Computed values

Formula; Space group; Theory; Formation energy [eV/atom]
Ba2AgN; R3m, no. 160; SCAN; -0.46
FeRu2Co3Ga6; C2/m; r2SCAN+rVV10; -0.19